Computed values

Q: What does r2SCAN on HSE06 geometries give for Cu on B's site in BN (F-43m) (charge -1, spin 1/2, about Cs symmetry, nucleus: B with 4 N at 1.51 to 1.59 Å, 2.58 Å from the atom with the most spin, mean of 2 alike, the higher in isotropic coupling's size of 2 such)?
A: The boron-11 quadrupole coupling constant (QCC) is -0.56 MHz and the Voronoi spin population of the atom is 0.001 electrons.